Calculated properties

Formula	Case	Method	Remark	Initial-state Ga 1s binding-energy shift (relative to its element's mean in the defect-free film) [eV]	Initial-state Ga 1s binding-energy shift (relative to the same atom without the defect) [eV]
amorphous InGaZnO4	Ga atom (bonded to 5 O; 3.54 Å from the defect) at an O vacancy holding one H (charge -1; as H on metal; the missing O was bonded to 2 In, 1 Ga and 1 Zn; nearest metals In at 2.1 Å, Ga at 2.1 Å, Zn at 2.2 Å, In at 2.3 Å and Zn at 3.3 Å)	DFT (r2SCAN)	not checked against measurements; a learned potential made the glass; it may ionize in a larger cell; metals trap two of the electrons, and in HSE06 such forms are almost never as stable as charge +1; without the cell's charged background, about 0.2 eV higher per unit of positive charge; with the core hole its sign may differ	-0.34	-0.01